Computed values

compound & symmetry & functional & remark & energy of formation [eV/atom] & lab value \\
\hline
AuInSTe & I2$_{1}$2$_{1}$2$_{1}$, #24 & DFT-PBE & doubtful: it includes the strain energy of another functional's geometry & -0.21 & - \\
MgCr2O4 & I41/amd & DFT-PBEsol & - & -2.24 & MgCr2O4 (Fd-3m): formation enthalpy = -1784.1 kJ/mol (298 K) \\
K2VNbO6 & Pm & DFT-PBE & doubtful: it includes the strain energy of another functional's geometry & -2.36 & - \\
W$_{3}$Nb$_{4}$ & R-3m, #166 & DFT (r2SCAN) & - & 0.37 & - \\